Simulation summary

Crystal	Space group	Theory	Electronic DOS at the Fermi energy [per eV per atom]
Sc6Mg2CO	Fm-3m	DFT-r2SCAN	0.77
Rh<sub>3</sub>Ga<sub>5</sub>	P-1, No. 2	DFT-r2SCAN	0.24
SrPt<sub>2</sub>Ge<sub>2</sub>	I4/mmm, No. 139	DFT-r2SCAN	0.47
CaIr<sub>3</sub>B<sub>2</sub>	P6/mmm, No. 191	DFT-r2SCAN	0.16
Cu<sub>3</sub>Zn<sub>2</sub>Ga	Cmmm, No. 65	DFT-r2SCAN	0.19
Y2IrSi3	Fmmm	DFT-r2SCAN	0.26
SrZnSi2	Pnma	DFT-r2SCAN	0.13
Y<sub>2</sub>CuSi<sub>3</sub>	Imm2, No. 44	DFT-r2SCAN	0.32
TiPdSi	P2<sub>1</sub>/m, No. 11	DFT-r2SCAN	0.37
HfZr3Pd12	P4/mmm	DFT-r2SCAN	0.25
HfFeSn	Cmcm, No. 63	DFT-r2SCAN	0.55
ZrPdAl2	Pnma	DFT-r2SCAN	0.16
ZrNiRhSi2	I-4m2	DFT-r2SCAN	0.48
Lu<sub>13</sub>Ni<sub>6</sub>In	R-3m, No. 166	DFT-r2SCAN	0.93
Sr<sub>2</sub>AgGe<sub>2</sub>Si	Fmmm, No. 69	DFT-r2SCAN	0.14
HfTi<sub>2</sub>Ni<sub>4</sub>As<sub>4</sub>	Pm, No. 6	DFT-r2SCAN	0.18
Zr5NbRh4	P4/mmm	DFT-r2SCAN	0.78
CaPd<sub>4</sub>ZnSb<sub>2</sub>	R-3m, No. 166	DFT-r2SCAN	0.43
La<sub>2</sub>CuSe<sub>4</sub>	P2<sub>1</sub>/m, No. 11	r²SCAN+rVV10	0.076
Mg<sub>6</sub>In<sub>12</sub>Sn	R-3m, No. 166	DFT-r2SCAN	0.45
HfZn16	Cmcm	DFT-r2SCAN	0.22
Sc<sub>4</sub>MgC<sub>2</sub>Te	P-6m2, No. 187	DFT-r2SCAN	0.31
Cu<sub>5</sub>Si	Cmmm, No. 65	DFT-r2SCAN	0.29
Sc<sub>3</sub>PtSi<sub>3</sub>	C2/m, No. 12	DFT-r2SCAN	0.41
Sc<sub>2</sub>MgZr<sub>4</sub>	Cmmm, No. 65	DFT-r2SCAN	1.19
Dy<sub>2</sub>Ni<sub>3</sub>B<sub>6</sub>	Cmmm, No. 65	DFT-r2SCAN	0.32
Cu4Ga3	R-3	DFT-r2SCAN	0.26
CaLa<sub>2</sub>Ir<sub>2</sub>	P4/mbm, No. 127	DFT-r2SCAN	0.36
Rh<sub>2</sub>PtGe	Cmcm, No. 63	DFT-r2SCAN	0.80
CoRuP<sub>4</sub>	P2/m, No. 10	DFT-r2SCAN	0.16
CuFeAlSe<sub>4</sub>	P4<sub>1</sub>22, No. 91	DFT-r2SCAN	0.16
CeSi2	I41/amd	DFT-r2SCAN	0.71